aqueous cleavage of the Si-H bond of SiH(NH2)2-H (a cluster model of hydrogen-rich nitride or polysilazane) by water, 3 further explicit waters, in pure water, associative path
functional: ωB97M-V/C-PCM//B3LYP-D4
remark: this method missed its lab check
Gibbs energy of the fourth transition state relative to the separated reactants (Si-O forms and 2 H transfers, 25 °C): 51.4 kJ/mol
Gibbs energy of the fourth intermediate relative to the separated reactants (adduct, 25 °C): -28.0 kJ/mol
Gibbs energy of the fifth transition state relative to the separated reactants (Si-H breaks, 25 °C): 40.4 kJ/mol
Gibbs energy of the fifth intermediate relative to the separated reactants (with the bond broken and a new group on the center, 25 °C): 5.5 kJ/mol
Gibbs energy of the sixth transition state relative to the separated reactants (H transfer, 25 °C): 11.6 kJ/mol
Gibbs energy of the product complex relative to the separated reactants (25 °C): -87.4 kJ/mol

silicon nitride wet-etch step in which aqueous HF with H$_{3}$PO$_{4}$ breaks the Si-N bond of the model cluster Si(NH$_{2}$)$_{2}$(OH)-NH$_{2}$, 3 further explicit waters, etchant at 1 mol/L, its parts already together, associative path
functional: ωB97M-V/C-PCM//B3LYP-D4
remark: this method missed its lab check
Gibbs energy of the fourth transition state relative to the separated reactants (Si-O forms, 25 °C): -31.7 kJ/mol
Gibbs energy of the fifth intermediate relative to the separated reactants (adduct, 25 °C): -75.2 kJ/mol
Gibbs energy of the sixth intermediate relative to the separated reactants (adduct, 25 °C): -132.4 kJ/mol
Gibbs energy of the sixth transition state relative to the separated reactants (Si-N breaks, 25 °C): -101.2 kJ/mol
Gibbs energy of the product complex relative to the separated reactants (25 °C): -135.4 kJ/mol

the aqueous cleavage of the In-As bond of In(OH)2(H2O)-AsH2 (a cluster model of InAs) by HF2⁻, 3 further explicit waters, etchant at 1 mol/L, a path on which the metal first binds the new group
functional: LC-ωPBE-D3(BJ)/SMD//B3LYP-D4
remark: this method missed its lab check; the vibrations don't confirm a saddle; includes the metal's uptake of water; the metal may hold too few waters
Gibbs energy of the fourth transition state relative to the separated reactants (In-As breaks, 25 °C): 17.4 kJ/mol

HF/HCl attack on the Si–O bond of Si(NH$_{2}$)$_{2}$(OH)–OSiH$_{3}$ (SiON cluster model) in water, 3 further explicit waters, etchant at 1 mol/L, its parts already together, associative path
functional: LC-ωPBE-D3(BJ)/SMD//B3LYP-D4
remark: this method missed its lab check
Gibbs energy of the fourth transition state relative to the separated reactants (Si-O forms, 25 °C): -87.5 kJ/mol
Gibbs energy of the fourth intermediate relative to the separated reactants (adduct, 25 °C): -105.6 kJ/mol
Gibbs energy of the fifth intermediate relative to the separated reactants (adduct, 25 °C): -90.1 kJ/mol
Gibbs energy of the sixth intermediate relative to the separated reactants (adduct, 25 °C): -79.8 kJ/mol
Gibbs energy of the seventh transition state relative to the separated reactants (Si-O breaks, 25 °C): -71.9 kJ/mol
Gibbs energy of the product complex relative to the separated reactants (25 °C): -100.6 kJ/mol

the aqueous cleavage of the Si-N bond of Si(NH2)F2-NHSiH3 (a cluster model of silicon nitride) by HF with HCl, 3 further explicit waters, etchant at 1 mol/L, its parts already together, associative path
functional: ωB97M-V/C-PCM//B3LYP-D4
remark: this method missed its lab check
Gibbs energy of the fourth transition state relative to the separated reactants (Si-N breaks and H transfer, 25 °C): -49.4 kJ/mol
Gibbs energy of the product complex relative to the separated reactants (25 °C): -116.0 kJ/mol